Computed values

Task: estimate the hybrid DFT (HSE06) result for monoclinic Ag2 Cd1 Ge1 S2 Te2 (space group C2).
Answer: computed Eg 1.06 eV